Calculated properties

| compound | symmetry | case | method | remark | result |
|---|---|---|---|---|---|
| rhombohedral Pb2SSe (11-20) surface | R-3m | 8.5 Å thick | PBEsol | - | ionisation energy 4.67 eV |
| orthorhombic SnSi (100) surface | Pmma | hydrogen-terminated film, 10.5 Å thick | PBE+D3(BJ) | - | electron affinity (EA) 3.68 eV |
| orthorhombic InGaAsSb | Pmn2_1 | - | optB88-vdW | - | formation energy per atom -0.18 eV/atom |
| orthorhombic GeSi3 (110) surface | Pmn2_1 | hydrogen-terminated film, 10.4 Å thick | HSE06@PBE | - | calculated direct band gap 2.201 eV |
| orthorhombic Ta2NbC3 (010) surface | Immm | 4.5 Å thick | LDA | doubtful: it includes the strain energy of another functional's geometry | surface energy 2.21 J m⁻² |
| Ta2Nb3N5 | P-6m2 | neutral Nb vacancy (site 1 of 2), 40-atom cell | r2SCAN | - | average outward movement of the atoms coordinating the defect site 0.074 Å; largest host-atom relaxation distance 0.159 Å |
| tetragonal KRb3Bi8 | P-4m2 | - | r²SCAN+D3(BJ) | doubtful: it includes the strain energy of another functional's geometry | ΔE_mix vs. Fd-3m KBi2 and Fd-3m RbBi2 0.576 meV per atom |
| orthorhombic CuTe | - | - | LDA | - | DOS within ~0.4 eV of E_F 0.397 states/eV per atom |